tetragonal Y3Cu2O6 (space group I4/mmm) was studied in r²SCAN, where its transparency bandwidth above the lowest plasmon energy equals 0.88 eV, its bandwidth of hyperbolic dispersion equals 1.26 eV, its chroma in the L*a*b* color space equals 13, its L* colour parameter equals 40, its red–green coordinate a* equals -6 and its CIE 1976 colour parameter b* equals -11.
Within Boltzmann equation in PET-MAD, on a structure that the potential relaxed and DFT didn't, cubic Ag3TaSe4 (space group P-43m) (temperature: 300) is found to have a proportion of lattice thermal conductivity due to interband phonon tunnelling at room temperature (Boltzmann transport, machine-learned interatomic potential) of 7.04 %, a 4ph share of the total scattering rate of heat-carrying phonons at room temperature (phonon BTE with an ML potential) of 37.2 %, a MFP below which phonons contribute 50% of κ_lat at room temperature (ML potential, BTE) of 45.5 nm, a lattice thermal conductivity κa at room temperature (Boltzmann transport, ML potential) of 1.29 W/(m K), a b-axis lattice thermal conductivity at room temperature (machine-learned interatomic potential, phonon BTE) of 1.29 W/(m K) and a phonon thermal conductivity along the c axis at room temperature from the BTE with an ML potential of 1.29 W/(m K).
Within r2SCAN+U, monoclinic Cu2Ta4O11 (space group C2/c) is found to have a net magnetization of 0.00 μB per atom.
hexagonal dithallium oxide (space group P6_3mc) was studied in rev-vdW-DF2, where its net magnetization equals 0.00 μB per atom.
monoclinic vanadium(III) oxyfluoride (space group P2_1/m) (temperature: 300) was studied in Boltzmann equation in r2SCAN+U (remark: without scattering by spins), where its Tr(κph)/3 at room temperature from the phonon Boltzmann equation at the r2SCAN+U level equals 15.99 W/(m K), its smallest principal value of the r2SCAN+U lattice thermal conductivity tensor at room temperature equals 9.40 W/(m K) and its κL,max/κL,min (r2SCAN+U, 300 K) equals 3.1.
monoclinic Cd5P2I4 (space group Cm) was studied in r2SCAN+rVV10, where its compression modulus equals 27 GPa.
Within r2SCAN+U, trigonal Ba10HgPtV6O24 (space group P-3) is found to have an atomic volume of 18.1 Å³ per atom.
K2TlBi3 (space group P-3m1) was studied in r2SCAN+rVV10, where its formation energy per atom equals -0.29 eV per atom.
Within DD-r2SCANH with spin-orbit coupling, orthorhombic MgAl3GeN5 (space group Pmn2_1) is found to have a computed VBM–CBM gap of 5.85 eV.
tetragonal Hf2ReB2 (space group P4/mbm) was studied in r²SCAN, where its r.m.s. velocity on the Fermi surface equals 6.01 10⁵ m/s, its a-axis plasma frequency equals 3.00 eV, its b-axis plasma frequency equals 3.00 eV and its Drude plasma frequency for E ∥ c equals 5.41 eV.
tetragonal K5(O2)Br3 (space group P4/mbm) was studied in r2SCAN+rVV10, where its compression modulus equals 18 GPa.
trigonal Lu2ZnS4 (space group P3m1) (gap: HSE06, wavelength: 589, thickness: 500) was studied in r2SCAN+rVV10 with independent particles and HSE06's gap, where its polarization-dependent absorption edge shift equals 0.17 eV, its abs. coeff. (589 nm) equals 0.38 per μm, its photovoltaic efficiency limit for an absorber thickness of 500 nm equals 7.5 % and its high-frequency dielectric constant ε∞ in the independent-particle approximation equals 5.78.
Within r²SCAN, triclinic La12TiV13O42 (space group P1) (remark: the magnetic order is undecided) is found to have a site magnetic moment (max.) of 1.28 μB, a volume magnetization μ0M of 0.01 T and an energetic preference for ferromagnetism over the lowest-lying alternative ordering of -19 meV per magnetic atom.
Within r²SCAN, LaPt2Si2 (space group I4/mmm) is found to have a net magnetization of 0.00 μB per atom.
In the lab, TiO2 (rutile, P42/mnm) shows an electronic permittivity of 7.37 (weighted mean over directions). titanium(IV) oxide-OI (space group Pbca) was studied in HSE06, on the structure from r2SCAN, where its HSE06 electronic dielectric constant equals 6.26.
Within r²SCAN, La3BeTiS7 (space group P63) (remark: the magnetic order is undecided) is found to have a net magnetization of 0.00 μB per atom.